First-principles data

Compound & Space group & System & Theory & Enthalpy of formation [eV/atom] & observed \\
\hline
B2 PtAl & - & NM calculation & r²SCAN & -0.98 & PtAl (P213): formation enthalpy -47.95 kcal/mol (298 K) \\
CoIn₃ & P4₂/mnm & - & GGA-PBE & -0.02 & - \\